Computed values

| compound | symmetry | system | method | remark | result |
|---|---|---|---|---|---|
| a-GaZnO (Ga:Zn = 5:1) | - | O vacancy holding one H (charge 0; as H on metal; the missing O was bonded to 3 Ga and 1 Zn; nearest metals Ga at 1.6 Å, Ga at 1.9 Å, Ga at 2.0 Å, Zn at 2.6 Å and Ga at 3.5 Å) | LAK on r²SCAN geometries | not checked against measurements; a learned potential made the glass; this form is never the stable one in HSE06 | overall ESR hyperfine broadening from In, Ga and H nuclei (standard deviation σ) 88.1 mT; second-moment width √M2 of the full In, Ga and H ESR hyperfine envelope omitting the nucleus with the largest share of M2 23.1 mT; spin participation ratio (as a fraction of a cell of about 170 atoms) 0.038 |
| abstraction GaF3(g) + GeH3(g) → GaF2(g) + GeH3F(g) | - | - | transition-state theory with Eckart tunneling on CCSD(T)//ωB97X-D3(BJ) | this method's rates of abstraction were about tenfold off measurements; overstated, as the saddle lies below the reactants; its basis overbinds saddles with such heavy atoms, so the barrier is probably too low | log10 of the bimolecular rate constant in cm³/(molecule·s) at 100 °C (high-pressure limit) -13.3; log10 of the bimolecular rate constant in cm³/(molecule·s) at 200 °C (high-pressure limit) -13.2; log10 of the bimolecular rate constant in cm³/(molecule·s) at 300 °C (high-pressure limit) -13.2; log10 of the bimolecular rate constant in cm³/(molecule·s) at 400 °C (high-pressure limit) -13.1 |
| interstitial Ti atom in fluorinated silicate glass (SiOF) containing 7% F | - | charge +3, mean over cells' lowest sites | r²SCAN | this method missed its lab check; the glass is a bond-switching model | distance between Ti and the closest atom 2.02 Å |
| a Si vacancy near the interface of HfSiO4 on Si(001) | - | 1.8 Å into the Si from interface 1, the upper (001) face of Si against HfSiO4, at a site bonded to 4 Si | HISS | one site in one model; a nearby site is lower; a lower state of another sort isn't counted; the defect moves or rebonds away from this site; includes a wider rearrangement of the stack; the same calculation in HSE06 missed its lab check | effective correlation energy U_eff at charge state +1 0.89 eV |
| MeCp-precovered Ru(0001) (1.9 ligands/nm²) with adsorbed CH2OH | - | 1.59 nm² cell | rev-vdW-DF2 | this method missed its lab check on clean surfaces | ΔE_form with CH4, H2O and H2 gases as the energy reference 0.88 eV |
| (0001) face of hexagonal-phase La2O3 after hydroxylation, with OH at an areal density of 10.0 nm⁻² | - | C atom (bonded to H, N and C; one of 2 alike) of intact adsorbed pyridine, coverage 0.83 per nm² | HSE06 ΔSCF on r²SCAN+rVV10 geometries | not checked against measurements; one of several forms of this termination; the surface is metastable, as it has a lower form; a little less sure, as it converged slowly | ΔBE(C 1s) relative to C bonded to H, N and C in gaseous pyridine -1.05 eV |
| polar o-phase (Pca21) HfO2 (001) layer between two grounded Si-terminated MoSi2 (001) contacts | - | 8 cation planes thick, tetragonal MoSi2 strained to fit the film, abrupt single-domain model, polarization counted from cubic fluorite, polarized from bottom to top, with one O moved from the film's outermost layer into the electrode at the bottom interface, one per 52 Å², neutral cell, planes counted from the interface that the polarization points away from | r²SCAN+rVV10 | not checked against measurements | layer-averaged cation Bader charge (cation layer 7) 2.65 e; layer-averaged cation Bader charge (cation layer 8) 2.40 e |
| monoclinic (P21/c) Hf0.5Zr0.5O2 with La on 6.25% of the cation sites and H on 3.12% of the anion sites | - | stress-free, one quasi-random Hf15Zr15La2O62H2 cell | GGA-PBEsol | - | mean static dielectric constant at fixed strain 20.0; lowest principal low-frequency permittivity at constant strain, electronic plus ionic 16.6; ε2^S (static, ε1^S ≤ ε2^S ≤ ε3^S, principal values) 20.9; highest principal component of the static clamped-strain permittivity 22.6 |
| phosphorus substituted for silicon at the (114)[1-10] symmetrical tilt grain boundary in C11b-structured MoSi2 | - | substituting for Si 0.7 Å from the boundary plane, one solute atom per 0.81 nm² | r²SCAN | not checked against measurements | energy of the segregated solute minus that of the solute on a substitutional site in bulk MoSi2 -0.22 eV |
| Al(hfac)Cl2 adsorbed on Al/Cu-terminated η2-CuAl(001) (axes b < c < a) | - | hfac: hexafluoroacetylacetonate | r²SCAN+rVV10//rev-vdW-DF2 | the same calculation in rev-vdW-DF2 missed its lab check on binding energies | adsorption Gibbs free energy ΔG_ads(T, p) at T = 200 °C and p = 10 Pa, harmonic approximation -1.87 eV; adsorption Gibbs free energy ΔG_ads(T, p) at T = 300 °C and p = 10 Pa, harmonic approximation -1.56 eV; adsorption Gibbs free energy ΔG_ads(T, p) at T = 400 °C and p = 10 Pa, harmonic approximation -1.26 eV |
| cation-deficient wurtzite Zn0.67Mg0.33O with 6.25% of cation sites vacant to compensate Sc on 12.5% of cation sites | - | stress-free, one quasi-random Zn23Mg16Sc6O48 cell | LDA | not checked against measurements | unit-cell edge length a 3.303 Å; c-axis lattice constant 4.879 Å |
| Sc-substituted GaN (P63mc, Ga-site dopant fraction 2.78%, dopant concentration 1.2×10²¹ cm⁻³) | - | periodic array of neutral dopants, at the undoped r2SCAN lattice, no spin-orbit coupling | HSE06 on r²SCAN geometries | this method missed its lab check | calculated energy gap change due to doping, between the band edges of host character 0.106 eV |
| trigonal Ni2Al3 | No. 164 | freestanding 1.4-nm-thick (11-20)-oriented thin film, 7 atomic layers | PBEsol on rescaled r²SCAN geometries | - | Fermi-level DOS per atom 0.402 states/(eV atom) |
| HfZrO4 | No. 7 | Sr_Hf-Ti_Hf pair, polar orthorhombic phase, Hf and Zr in alternate (001) planes, charge -2, atom: O with 1 Ti at 1.79 Å, 1 Zr at 2.20 Å and 1 Sr at 2.45 Å, 1.8 Å from the defect | HSE06 ΔSCF on r²SCAN geometries | such values missed their lab check | ΔEB(O 1s) relative to the same site in the perfect lattice -0.38 eV; ΔEB(O 1s) relative to the perfect-crystal O site average -0.62 eV |
| CuZn | Pm-3m | cleavage on the (111) plane, cut between atomic planes 0.84 Å apart, with Zn outermost on one side and Cu on the other | r²SCAN | - | traction at a rigid opening displacement of 1.4 Å 13.6 GPa; traction at a rigid opening displacement of 1.9 Å 8.85 GPa; traction at a rigid opening displacement of 2.6 Å 4.24 GPa; traction at a rigid opening displacement of 3.6 Å 1.21 GPa |
| Ir-substituted Al3Ta(110) (Al-terminated, one Al → Ir, site depth 1.1 Å) | - | - | rev-vdW-DF2 | - | Ir height above the topmost atoms of the clean surface -1.11 Å; displacement Δr of Ir from its nominal lattice site 0.06 Å; nearest Ir–Al separation 2.63 Å; nearest Ir–Ta separation 2.83 Å; partial charge on Ir from Bader analysis -2.62 e; maximum atomic displacement d_max in the host 0.15 Å |
| surface reaction TiF4_ads → TiF3_ads + F_ads on Ti5Si3(0001), Si/Ti termination | - | - | harmonic transition-state theory on r²SCAN+rVV10//rev-vdW-DF2 | the same calculation in rev-vdW-DF2 missed its lab check on barriers; run without spin, with rev-vdW-DF2's change with spin added; the program warned about an electronic state; the saddle has no imaginary mode on a rigid slab | base-10 logarithm of the forward reaction rate constant in s⁻¹ at 200 °C 12.2; base-10 logarithm of the forward reaction rate constant in s⁻¹ at 300 °C 12.2; base-10 logarithm of the forward reaction rate constant in s⁻¹ at 400 °C 12.3; base-10 logarithm of the per-site reverse rate constant in s⁻¹ at 300 °C and unit coverages 0.9 |
| α-Al2O3 | - | N_O-N_O pair, charge +1, C1 symmetry | PBEsol at r²SCAN's lattice | - | d(N–N) at the defect 1.433 Å |
| fourth transition state in the aqueous cleavage of the Si-O bond of Si(NH2)3-OSiH3 (a cluster model of silicon oxynitride) by HF with H3PO4 | - | 3 further explicit waters, etchant at 1 mol/L, its parts already together, associative path; at this point: Si-O forms and H transfer | B3LYP-D4/C-PCM | - | Si–O distance to the leaving group 1.629 Å; imaginary frequency (absolute value) 76 cm-1; bond-forming Si–O distance 3.093 Å; angle between the forming bond and the leaving-group bond 172 deg |
| OH-terminated α-cristobalite SiO2(101) with 4.9 single Si-OH groups per nm² | - | band of the O-H stretch of hydrogen-bonded OH bonded to Si (one mode per cell) at the reacting site after the step O-H* + MoOCl4 → O-MoOCl3* + HCl, 1.6 nm² cell | rev-vdW-DF2 | not checked against measurements; the product may have lower forms | IR intensity per cell from the dynamic dipole normal to the surface 130 km/mol |
| reactant complex of the gas-phase abstraction TaH3Cp2 + Cl → TaH2Cp2 + HCl | - | doublet | ωB97X-D3(BJ) | - | r(Ta–H) of the scissile bond 1.75 Å; Ta–H Mayer BO (bond cleaved in the reaction) 0.89; Cl–H distance (bond formed in the reaction) 5.14 Å; Mayer bond order for the chlorine–hydrogen bond established in the course of the reaction 0.00 |
| perovskite SrZrO3 with 1 Mg and 1 W both substituting for Zr per 8 formula units | - | lowest arrangement found, stress-free, space group P-1 | r²SCAN+rVV10 | not checked against measurements | avg. bond distance for Mg 2.090 Å; minimum Mg bond distance d_min 2.051 Å; effective CN of Mg atoms 5.7; maximum atomic displacement of Mg relative to its ideal position 0.00 Å; maximum atomic displacement of O relative to its ideal position 0.52 Å |
| monoclinic HfO2 | No. 14 | point defect Se_O, charge +3, spin 1/2, on the O site with 3 Hf at a mean 2.08 Å, about C1 symmetry, nucleus: O with 1 Se at 1.93 Å and 3 Hf at 2.17 to 2.30 Å, 1.93 Å from the atom with the most spin | PBEsol on HSE06 geometries | this charge is never the stable one | isotropic ¹⁷O hyperfine constant A_iso -23.2 MHz; ¹⁷O anisotropic HFCC A_aniso (A∥ = A_iso + 2A_aniso) -21.4 MHz; ¹⁷O CQ -5.32 MHz; atomic spin population (Voronoi partitioning) 0.131 electrons |
| amorphous multicomponent oxide with In, Ga and Zn cations in a mole ratio of 2:1:1 | - | Ga atom (with a share of the trapped electrons; neighbours O at 1.88, 1.92 and 1.99 Å; nearest metal Zn at 2.55 Å; 1.58 Å from the defect) at an O vacancy with one H 3.1 Å away (charge -1; as H on metal; the missing O was bonded to 1 Ga and 2 Zn; the metals nearest to the vacant site are Zn at 1.6 Å, Ga at 1.6 Å, Zn at 2.2 Å, Zn at 2.6 Å and In at 3.3 Å) | HSE06 ΔSCF on r²SCAN geometries | not checked against measurements; a learned potential made the glass; the structure isn't a minimum in HSE06; it may ionize in a larger cell; metals trap two of the electrons, and in HSE06 such forms are almost never as stable as charge +1; without the cell's charged background, about 0.2 eV higher per unit of positive charge | gallium 2p core-level binding energy minus its mean value in the film without defects -0.79 eV |
| polar orthorhombic (Pca21) ZrO2 with uncompensated vacancies on 3.12% of the O sites | - | (001) film at 0% biaxial strain, Zr32O62 cell, uniform polarization reversal through the tetragonal structure | r²SCAN+rVV10 | - | average anion displacement during polarization switching, measured against the cations 0.614 Å; average effective charge carried by an anion during switching -1.98 e |
| a-GaZnO (Ga:Zn = 2:1) | - | Zn atom (bonded to 5 O at 1.95 to 2.14 Å), defect-free, quenched sample 6 | LAK on r²SCAN geometries | such values missed their lab check; a learned potential made the glass | ⁶⁷Zn NMR quadrupolar coupling parameter C_Q 22.6 MHz |
| zinc-blende InP | F-43m | Cd on In's site next to Cd on In's site, charge -1, spin 1/2, about C2v symmetry, nucleus: P with 4 In at 2.56 to 2.57 Å, 8.34 Å from the atom with the most spin, mean of 2 alike | PBEsol on HSE06 geometries | probably depends on the cell's size | atomic spin population (Voronoi partitioning) 0.025 electrons |
| transition state of the gas-phase protolysis Pt(MeCp)(CH3)3 + CH3CH2OH → Pt(CH3CH2O)(MeCp)(CH3)2 + CH4 | - | singlet path | ωB97X-D3(BJ) | - | length of the Pt-C bond being cleaved 2.35 Å; Pt-C Mayer bond order (breaking bond) 0.43; length of the H-O bond being cleaved 1.30 Å; H-O Mayer bond order (breaking bond) 0.35; r(Pt–O) for the bond being formed 2.17 Å; Mayer bond order of the incipient Pt···O bond 0.36 |
| Os2Al3 | I4/mmm | free-standing 1.5 nm diameter [100] nanowire, 40 atoms per repeat, as Al24Os16, 300 K, current along the wire | PBEsol + non-self-consistent spin-orbit coupling on rescaled r²SCAN geometries | not checked against measurements; functionals differ widely on its moments; its moments gain little, and may vanish with more k-points | ballistic conductance G with a rigid -0.2 eV shift of the Fermi level 14.2 G₀; ballistic conductance G with a rigid -0.1 eV shift of the Fermi level 13.3 G₀; ballistic conductance G with a rigid +0.1 eV shift of the Fermi level 12.9 G₀; ballistic conductance G with a rigid +0.2 eV shift of the Fermi level 13.3 G₀ |
| an As vacancy near the interface of Al2O3 on In0.5Ga0.5As(110) | - | 9.1 Å into the In0.5Ga0.5As from interface 2, the lower (110) face of In0.5Ga0.5As against Al2O3, at a site bonded to 2 Ga + 2 In, Fermi level at the VBM of In0.5Ga0.5As, against grey As | HISS | one site in one model; not checked against measurements | formation energy for a defect charge of +3 2.68 eV; formation energy for a defect charge of +2 2.86 eV; formation energy for a defect charge of +1 2.46 eV; formation energy for a defect charge of 0 3.45 eV; formation energy for a defect charge of -1 4.36 eV; formation energy for a defect charge of -2 5.68 eV |
| the gas-phase ligand exchange V(N(CH3)2)4 + Si2H6 → VH(N(CH3)2)3 + CH3N(CH3)SiH2SiH3 | - | - | r²SCAN-D4//ωB97X-D3(BJ) | not checked against measurements | ΔrH(298 K) 66.7 kJ mol⁻¹ |
| reaction MoCp2Cl2(g) + 2/3 BH3(g) → Mo(s) + 2 CpH(g) + 2/3 BCl3(g) | - | - | r²SCAN+rVV10//rev-vdW-DF2 | this method missed its lab check, putting depositions too far uphill | ΔEel for the reaction -0.24 eV; Gibbs reaction energy at 200 °C, all gases at 1 bar each -1.13 eV; Gibbs reaction energy at 300 °C, all gases at 1 bar each -1.32 eV; Gibbs reaction energy at 400 °C, all gases at 1 bar each -1.49 eV |